DFT results

r2SCAN meta-GGA predicts that Cl at the Σ11 (332)[1-10] symmetric tilt grain boundary in fcc Cu (substituting for Cu, 0.83 solute atoms per nm²) has a d_min(Cl-Cu) of 2.47 Å, a QTAIM (Bader) atomic charge of the Cl solute of -0.60 e and a GB expansion along the plane normal, referenced to the clean GB of 0.06 Å.